Calculated properties

According to rev-vdW-DF2, TiF4 adsorbed on Al-terminated Al3Ti(110) precovered with 17.1 H per nm² (1.4 nm² cell) (remark: the search may have missed a lower arrangement of the layer) has a shortest adsorbate-to-substrate F–Al bond distance of 1.83 angstrom and a longest Ti-F bond length in the adsorbate of 2.01 angstrom.